DFT results

Calculations on an O atom (neighbours Ga at 1.83 Å (which has 3 O), In at 2.13 Å (5 O), In at 2.15 Å (6 O); 2.91 Å from the defect) at an O vacancy (charge +1; the missing O was bonded to 2 Ga and 1 Zn; nearest metals Ga at 1.7 Å, Ga at 1.9 Å, Zn at 2.3 Å, Ga at 3.6 Å and In at 3.8 Å) in low-density a-InGaZnO4 (ρ = 4.75 g/cm³) with HSE06 on r²SCAN geometries (remark: a learned potential made the glass; this form is never the stable one in HSE06) yield a s-orbital spin population in the atom's PAW sphere of 0.005 electrons and a p-electron spin moment of the atom within its PAW sphere of 0.061 electrons.

Calculations on Ag on Si's site in alpha-quartz SiO2 (P3221) (charge -2, spin 1/2, about C2 symmetry, nucleus: Si with 4 O at 1.59 to 1.62 Å, 6.23 Å from the atom with the most spin, mean of 2 alike) with r²SCAN on HSE06 geometries yield an integrated spin magnetization in the atom's Voronoi volume of 0.000 electrons.